{"formula": "rhombohedral Ba₄Zn₂Al", "sg": "R3̄m", "xc": "r2SCAN", "electronic density of states near the Fermi level (within about 0.2 eV) [states/eV per atom]": 0.857}
{"formula": "orthorhombic ordered Cs₁.₅Li₀.₅PdH₂", "sg": "Amm2", "xc": "PBEsol", "formation enthalpy [eV/atom]": -0.18}
{"formula": "tetragonal CuAuSn", "sg": "I4/mmm", "xc": "r2SCAN", "a [Å]": 4.120, "c [Å]": 12.79, "crystallographic density Dx [g/cc]": 11.60, "mean nearest-neighbour (NN) spacing [Å]": 2.685, "d_min(Au–first shell) [Å]": 2.655, "maximum first-shell bond length around gold [Å]": 2.929}
{"formula": "monoclinic bismuth diselenide", "sg": "C2/m", "case": "-1.2% uniaxial strain along [010]", "xc": "HSE06+D3", "computed Eg^dir [eV]": 1.335, "strain energy [meV per atom]": 0.801, "stress along the uniaxial loading direction (positive for tension) [GPa]": -0.736}
{"formula": "orthorhombic Zn₆Te₅S", "sg": "I222", "xc": "MACE-MPA-0 (machine-learned potential)", "formation enthalpy [eV/atom]": -0.37}
{"formula": "trigonal InAl₅As₃P₃", "sg": "P3m1", "case": "-2.25% uniaxial strain along [11-20]", "xc": "PBEsol", "remark": "doubtful: the gap is so narrow that the bands may be inverted", "electron band mass [m₀]": 0.33}
{"formula": "monoclinic C₆H₈Cl₂N₂Pd", "sg": "P2/c", "xc": "LAK", "hole conductivity effective mass (directional harmonic mean) [m₀]": 1.176}
{"formula": "Cu3AgCd2Si2S4Te4", "sg": "C2", "xc": "PBEsol+D3(BJ)", "remark": "doubtful: it includes the strain energy of another functional's geometry", "formation enthalpy [eV/atom]": -0.25}
{"formula": "monoclinic Rb₂PbCd₂Se₄", "sg": "C2/m", "case": "at 6 GPa", "xc": "r2SCAN", "absorption edge at α = 10 μm⁻¹ [eV]": 2.950, "reflectivity R(λ = 589 nm) [%]": 24.18, "n at 589 nm": 2.935, "optical constant k at λ = 589 nm": 0.005, "n at 193 nm": 1.910, "optical constant k at λ = 193 nm": 1.808}
{"formula": "orthorhombic RuPd₃Ir₂Si₃", "sg": "Amm2", "case": "on the lattice of RuPd3Ni2Si3", "xc": "PBEsol", "Debye temperature ΘD from the average sound velocity [K]": 382.8}
{"formula": "tetragonal IrCu₂Ni", "sg": "I4/mmm", "xc": "PET-OMat-S (machine-learned potential)", "volume [A^3/atom]": 12.3}
{"formula": "cubic NiCo₂", "sg": "Fd3̄m", "xc": "PBEsol+DMFT", "computed electronic band gap [eV]": 0.00}
{"formula": "tetragonal Ru₄Cu", "sg": "I4/m", "case": "+3.6% shear strain between [100] and [001]", "xc": "PBEsol", "electronic density of states near the Fermi level (within about 0.2 eV) [states/eV per atom]": 1.232, "strain energy [meV per atom]": 9.549, "shearing stress [GPa]": 6.450}
{"formula": "SnAsSe", "sg": "Pnna", "xc": "r2SCAN+rVV10", "volume [A^3/atom]": 29.2}
{"formula": "ramsdellite titania", "sg": "Pnma", "measured": "TiO2 (anatase, I41/amd): electron mass = 1 m_e (single crystal)", "xc": "r2SCAN", "electron band mass [m₀]": 2.63}
{"formula": "TiGaBr6", "sg": "R-3", "xc": "HSE06", "electronic density of states near the Fermi level (within about 0.2 eV) [states/eV per atom]": 0.221, "G_VRH [GPa]": 18.34, "E_VRH [GPa]": 42.62, "c11 [GPa]": 38.73, "c12 [GPa]": 3.49, "c13 [GPa]": 14.09}